{"formula": "TiV3C2Ge2", "sg": "P3m1", "xc": "r2SCAN+D3(BJ)-ATM", "density of states within about 0.4 eV of the Fermi level [states/eV per atom]": 0.562}
{"formula": "ordered CaAu2In0.5Al1.5", "sg": "P-4m2", "case": "neutral Al vacancy (5-fold site), 30 atoms per supercell", "xc": "HSE", "density of states within about 0.4 eV of the Fermi level [states/eV per atom]": 0.355}
{"formula": "Hf4SnAsN2", "sg": "P-6m2", "case": "neutral antisite Hf on the Sn sublattice, 32 atoms per supercell", "xc": "r²SCAN", "remark": "doubtful", "density of states within about 0.4 eV of the Fermi level [states/eV per atom]": 0.352}
{"formula": "PdAu2In", "sg": "P4/mmm", "case": "Hg-for-Au substitution, 1/16 substitution", "xc": "GGA-PBEsol", "density of states within about 0.4 eV of the Fermi level [states/eV per atom]": 0.409}
{"formula": "LaYSeS", "sg": "R3m", "case": "neutral Y vacancy, 28-atom cell", "xc": "MS-PBEl", "density of states within about 0.4 eV of the Fermi level [states/eV per atom]": 0.413}
{"formula": "Sc3Rh2In3", "sg": "P-62m", "case": "Ag-for-Rh substitution, 1/6 substitution", "xc": "HISS", "density of states within about 0.4 eV of the Fermi level [states/eV per atom]": 0.428}
{"formula": "MnNb2S6", "case": "neutral S vacancy (site 2 of 3) in a sheet, 27-atom cell", "xc": "GGA-PBEsol", "remark": "not the ground state", "density of states within about 0.4 eV of the Fermi level [states/eV per atom]": 0.308, "spin polarisation near the Fermi level [%]": -22.70, "net spin moment of the cell [μB]": 9.07, "largest spin moment on one atom [μB]": 3.150}
{"formula": "Ti2Si2MoC5", "sg": "P3m1", "xc": "rMS-RPBEl", "density of states within about 0.4 eV of the Fermi level [states/eV per atom]": 0.313}